Within HSE06, ordered InSn₀.₅Ge₀.₅Te₂ (P2/m, No. 10) is found to have a N(E) within ~0.4 eV of EF of 0.348 states/eV per atom.
Substitutional Ag on the Pd site in Ca₂PtPdSn₄ intermetallic (Amm2, No. 38) (site fraction 1/4) was studied in HSE12s, where its N(E) within ~0.4 eV of EF equals 0.284 states/eV per atom.
Within HSE06, a neutral Ir-on-Fe antisite in Sc2Fe3Ir (R-3m) (24-atom cell) is found to have a N(E) within ~0.4 eV of EF of 0.318 states/eV per atom, a spin polarization ratio near the Fermi energy of -6.08 %, a total magnetic moment per cell of 27.38 μB and a largest atomic spin magnetic moment of 3.127 μB.
Within r2SCAN, substitutional Cd on the Au site in CaYAuAg intermetallic (F4̄3m, No. 216) (site fraction 1/8) is found to have a N(E) within ~0.4 eV of EF of 0.644 states/eV per atom.